rev-vdW-DF2 run on PCl3 adsorbed on bare cubic TaN(100), distorted, coverage 0.65 per nm², reacted: split into P (on N and Ta) and 3 × Cl (on Ta), 3 P-Cl bonds opened (remark: the same calculation in r2SCAN+rVV10 missed its lab check; the thin slab distorts; the surface is metastable, as it has a lower form) finished: adsorption energy with surface reaction, referenced to the gas-phase molecule (exothermic negative) = -6.42 eV
one-shot HSE06 on r2SCAN+rVV10 orbitals and geometries run on unsupported (001) nanosheet of 5 cation layers taken from the θ polymorph of Al2O3 (C2/m), clean slab, indexed to a 11.8 × 2.9 × 5.6 Å bulk cell (remark: not checked against measurements) finished: surface energy σ (mean of both faces) = 1.76 J/m², relative energy vs. bulk α (corundum, R-3c) structure = 421.3 meV per cation